Computed values

At the ωB97M-V//ωB97X-D3(BJ) level, the gas-phase ion-pair formation e⁻ + TiCl2(OMe)2 → TiCl(OMe)2⁺ + Cl⁻ + e⁻ (remark: not checked against measurements) shows a thermochemical threshold energy at 0 K of 7.90 eV.
At the DD-PBE0 on HSE06 geometries level, Ge on In's site next to N on O's site in bixbyite In2O3 (Ia-3) (charge +3, spin 1/2, on the In site with 6 O at a mean 2.19 Å, about C1 symmetry, nucleus: Ge with 4 O at 1.84 to 1.93 Å and 1 N at 1.87 Å, part of the defect, 1.87 Å from the atom with the most spin) (remark: the isotropic part lacks core polarization) shows an isotropic ⁷³Ge hyperfine coupling a of 20.5 MHz and an axial ⁷³Ge hyperfine coupling b (A∥ = a + 2b) of 0.52 MHz.
At the HSE06 (relaxed in HSE06) level, amorphous indium zinc oxide (In:Zn = 2:1) with self-trapped holes forming a peroxide defect of charge +2 (on atoms within a few Å of an O site at the VBM, initially bonded to In (2.02 Å), In (2.03 Å) and Zn (2.34 Å)) (remark: a learned potential made the glass; not checked against measurements, and a related check on crystals missed; one site in one model; includes a lasting rearrangement of the glass) shows an effective correlation energy U of -0.54 eV.
According to RPBE//rev-vdW-DF2, Ti(NH₂)I₄(a) → TiI₄(a) + NH₂(a), TiN(100), N/Ti termination has an activation barrier from the adsorbed reactant of 1.12 eV.
At the rev-vdW-DF2 level, the reaction [CH3][N]1[Si]2[N]([CH3])[C]12[CH3]* → cyclo[C(CH3)(NCH3)N(CH3)Si]* on Ir(111) (remark: not checked against measurements) shows a reaction energy (each species adsorbed separately) of 0.51 eV.
According to RPBE//r²SCAN+rVV10, the etch reaction ZnCl2(s) + CH4(g) → ZnCl(CH3)(g) + HCl(g) of bulk ZnCl2 (Pna21) (remark: only r2SCAN+rVV10 has a lab check's verdict) has an overall reaction energy per atom removed of 1.71 eV.
At the r²SCAN level, Si3N4 (P63/m) (β-Si3N4-type structure, in shear on (11-20) along [0001], other stresses relaxed) shows a distance between the Si-N neighbours that the load stretches most (at 17.5% shear strain) of 1.761 Å, a distance between the Si-N neighbours that the load stretches most (at 21% shear strain) of 1.776 Å, a distance between the Si-N neighbours that the load stretches most (at 24.5% shear strain) of 1.796 Å, a distance between the Si-N neighbours that the load stretches most (at 26.2% shear strain) of 1.807 Å and a distance between the Si-N neighbours that the load stretches most (at 28% shear strain) of 1.827 Å.
At the HSE06 on r²SCAN geometries level, a Zn atom (bonded to 4 O; 3.69 Å from the defect) at an O vacancy (charge 0; the missing O was bonded to 2 In and 1 Zn; nearest metals In at 1.7 Å, Zn at 1.7 Å, In at 1.8 Å, Zn at 3.4 Å and Zn at 3.5 Å) in amorphous In-Zn oxide (In:Zn = 1:1) (remark: such values missed their lab check; a learned potential made the glass) shows a quadrupole coupling C_Q of ⁶⁷Zn of -21.1 MHz.
At the RPBE//rev-vdW-DF2 level, the reaction CCHCHCC* → CCHCHC* + C* on Ru(10-11) shows an activation barrier from the adsorbed reactant of 0.91 eV.
According to DD-PBE0 + transition-state theory with r²SCAN prefactors, H interstitial in amorphous InGaZnO₄ (cooling rate 270 K/ps) (S8 (168-atom structural model)) (remark: a learned potential made the glass; the activation energy is too high, to judge by measurements; the highest saddle's energy is only estimated) has an activation energy of the defect's diffusivity (charge +1, 100 to 400 °C) of 1.10 eV and a log10 of the diffusivity's Arrhenius prefactor in cm²/s (charge +1, 100 to 400 °C) of -1.7.
According to scalar-relativistic r²SCAN, the Br–Zr pair (neutral atoms, isolated) (classical trajectories on the repulsive branch of the lowest potential curve found, Br impinging on stationary Zr, laboratory impact energy) (remark: not checked against measurements) has a nuclear stopping cross section (at 188 eV) of 452 eV Å², a nuclear stopping cross section (at 563 eV) of 828 eV Å², a nuclear stopping cross section (at 1876 eV) of 1440 eV Å² and a nuclear stopping cross section (at 5628 eV) of 2280 eV Å².
According to HSE, N on O's site in amorphous In-Ga-Zn oxide (In:Ga:Zn = 1:3:2) (at an O site originally bonded to Ga at 1.85 Å, In at 2.06 Å, In at 2.12 Å, Zn at 2.47 Å) (remark: a learned potential made the glass; not checked against measurements, and a related check on crystals missed; a single hole may be bound too weakly; one site in one model) has a transition level below conduction band (+1/0) of 1.72 eV, a transition level below conduction band (0/-1) of 1.02 eV, a transition level above valence band (+1/0) of 1.21 eV and a transition level above valence band (0/-1) of 1.92 eV.
At the r²SCAN+rVV10 level, the reaction Si-N + NH3 → Si-NH2 + H-N of one molecule with one Si-N bond in Si-rich hydrogenated amorphous silicon nitride (a-SiN:H, 13 at.% H, Si₅₂N₅₆H₁₆ supercell) (at one 1.71 Å bond picked as typical, with the attacked Si bonded to 1 H and 3 N, and the leaving N to 3 Si at angles of 115° and 118° to the bond, at the transition state) (remark: the glass is a bond-switching model; the attacked bond doesn't fully break) shows an imaginary wavenumber with the rest of the glass held still of 988 cm-1, a distance from the attacked Si to the leaving N of 1.87 Å, a distance from the attacked Si to the molecule's N of 1.89 Å, a distance from the molecule's N to the transferred H of 1.45 Å and a distance from the leaving N to the transferred H of 1.15 Å.
According to r²SCAN+rVV10, the reaction Si-O + HF → Si-F + H-O of one molecule with one Si-O bond in SiOₓ (amorphous, x = 1.75, cell formula Si₄₀O₇₀) (single site selected for low E_TS, d(Si–O) = 1.65 Å, θ(Si–O–Si) = 135°, attacked Si bonded to 3 O + 1 Si, leaving O to 2 Si) (remark: not checked against measurements; the glass is a bond-switching model) has an energy of the molecule beside the bond before it reacts (relative to the free gas and the empty glass) of -0.53 eV.
At the r²SCAN+rVV10 level, a single Br atom on free-standing single-layer 1H-WS₂ with a monovacancy in the upper S plane (where it lands from above) shows a harmonic wavenumber of the guest with the sheet held still (highest mode) of 171 cm-1, a harmonic wavenumber of the guest with the sheet held still (2nd highest mode) of 166 cm-1 and a harmonic wavenumber of the guest with the sheet held still (3rd highest mode) of 128 cm-1.
At the ωB97M-V//ωB97X-D3(BJ) level, removal of one neutral fluorine atom from gaseous InH₂F⁻ to leave InH₂⁻ (remark: not checked against measurements) shows a dissociation energy at 0 K of 4.59 eV.
According to optB86b-vdW on r²SCAN geometries, Hf-site Au (Au_Hf) in HfN (Fm3̄m) (remark: not checked against measurements) has a solution energy (against bulk Au and bulk Hf) of 6.00 eV.
At the ωB97M-V/SMD//B3LYP-D4 level, the aqueous cleavage of the Si-O bond of SiF2-O in the ring SiF2O(SiH2O)3 (a cluster model of SiO2) by acid hydrolysis with H3O⁺ (3 further explicit waters, etchant at 1 mol/L, associative path) (remark: this method missed its lab check; probably too high, as the hydronium must stay beside the bond) shows a Gibbs energy of the third intermediate relative to the separated reactants (adduct, 25 °C) of 76.8 kJ/mol and a Gibbs energy of the product complex relative to the separated reactants (25 °C) of 57.0 kJ/mol.
According to RPBE//r²SCAN+rVV10, the reaction Cl* + H* → HCl(g) (recombinative desorption) at the two atoms of one dimer (Si-Cl and Si-H) on Si₀.₇₅Ge₀.₂₅(001)-(2×1) at the Si in-plane lattice parameter (ε = −1.0%), otherwise clean (in-plane supercell area 2.36 nm²) (remark: r2SCAN+rVV10 missed its lab check on barriers; a lower path may exist; no saddle was found; one random arrangement of the alloy) has an activation barrier of 2.24 eV.
At the HSE06 ΔSCF on r²SCAN+rVV10 geometries level, an F atom (bonded to Al of the surface) of reacted HF (split into F (on Al) and H (on O)) on amorphous Al₂O₃ surface at a coverage of 7.2 OH per nm² (surface coverage 0.90 nm⁻²) (remark: its lab check passed, but had no case like this; one small patch, and a learned potential made the glass; the surface is metastable, as it has a lower form; other products may be lower) shows a core-level F 1s binding energy (from the vacuum level of the adsorbate-free surface, calibrated to one measured line) of 689.86 eV.
At the r²SCAN+rVV10 level, a 5-atom Ru cluster on bare θ-TaN(0001), ending in Ta (lowest form found, unreacted with the surface) (remark: this method missed its lab check; a larger cell may hold a lower, longer shape; the program warned about an electronic state; the slab's magnetism may be an artefact) shows a binding energy per atom against isolated adatoms (positive if bound) of -0.26 eV, an energy to detach one atom as an isolated adatom of -0.18 eV, an energy per atom relative to the bulk metal of -0.05 eV, a binding energy per atom against free atoms (positive if bound) of 6.72 eV and an energy to split into adsorbed clusters of 3 and 2 atoms of -0.25 eV.
According to CCSD(T)//PBE0-D3(BJ), the gas-phase reaction La(OMe)3 → LaH(OMe)2 + HCHO (remark: not checked against measurements) has a reaction enthalpy at 298 K of 263.3 kJ/mol.
At the PBEsol ΔSCF on r²SCAN+rVV10 geometries level, a C atom (bonded to 3 H and C; one of 2 alike) of intact adsorbed acetylacetone (enol) on hydroxylated monoclinic HfO₂ (1̄11) facet with 2.3 terminal OH and 2.3 μ-OH groups per nm² (surface coverage 0.76 nm⁻²) (remark: its lab check passed, but had no case like this; at best metastable, as a reacted form is lower; a bond of the surface opens) shows a core-level C 1s binding energy (from the vacuum level of the adsorbate-free surface, calibrated to one measured line) of 289.65 eV.
According to CCSD(T)//ωB97X-D3(BJ), the gas-phase dissociation BCl2(NEtMe) → BCl(NEtMe) + Cl (remark: not checked against measurements) has a bond dissociation energy at 0 K of 5.13 eV.
At the r²SCAN+rVV10//rev-vdW-DF2 level, Al–F bond cleavage in Al(CH₃CH(CH₂)CH₃)F* to give Al(CH₃CH(CH₂)CH₃)* and F* on Al-terminated RuAl(100) (remark: the same calculation in rev-vdW-DF2 missed its lab check) shows an activation barrier from the adsorbed reactant of 1.11 eV.
According to ωB97M-V//PBE0-D3(BJ), the gas-phase reaction Cu(OAc) → Cu + OAc (remark: not checked against measurements) has a bond dissociation enthalpy at 298 K of 350.7 kJ/mol, a Gibbs energy of reaction at 298 K and 1 bar of 313 kJ/mol, a Gibbs energy of reaction at 500 K and 1 bar of 288 kJ/mol and a Gibbs energy of reaction at 700 K and 1 bar of 262 kJ/mol.
According to ωB97M-V/SMD//B3LYP-D4 with no outer waters, the [MnF₄]²⁻ dianion in the aqueous phase (tetrahedral, sextet) has a Wiberg bond order from Mn to F of 0.25.
According to r²SCAN, L12 Cu₃Au (remark: not checked against measurements) has a share of the Fermi surface area (closed hole pockets) of 48 %, a share of the Fermi surface area (open sheets) of 44 % and a share of the Fermi surface area (closed electron pockets) of 8 %.
At the r²SCAN on r²SCAN+rVV10 geometries level, an I atom (in I3Ti; bonded to Ti) of reacted TiI4 (split into I3Ti (on Si) and I (on Si)) on bare Si(100), with buckled dimers (p(2×2)) (coverage 0.85 per nm²) (remark: other products may be lower) shows a Bader charge of I (ground state) of -0.40 e.
At the r²SCAN on r²SCAN+rVV10 geometries level, a Cl atom (bonded to Al, and to Si of the surface) of intact adsorbed AlCl3 on bare NiSi(010), in the setting Pnma, whose b is the shortest axis (coverage 0.89 per nm²) (remark: the thin slab distorts; the surface is metastable, as it has a lower form) shows a Bader charge of Cl (ground state) of -0.80 e, a Bader charge of Cl (with the core hole, counting its charge) of -0.13 e and an adsorbate's gain of Bader electrons with the core hole (which overstates the charge transfer) of 0.45.
According to r²SCAN on r²SCAN+rVV10 geometries, a Cl atom (bonded to Si, and to Mo of the surface) of intact adsorbed SiH2Cl2 on pristine Mo(110) (surface coverage 0.89 nm⁻²) (remark: at best metastable, as a reacted form is lower) has a Bader charge of Cl (ground state) of -0.71 e, a Bader charge of Cl (with the core hole, counting its charge) of -0.10 e and an adsorbate's gain of Bader electrons with the core hole (which overstates the charge transfer) of 0.61.
At the HISS level, Ga-site W (W_Ga) in GaP (N↑ − N↓ equivalent to 2 μB at q = +1 and 1 μB at q = 0) shows a mass-weighted displacement ΔQ between the charge states (+1/0) of 1.02 amu^½ Å and a largest displacement of an atom between the charge states (+1/0) of 0.03 Å.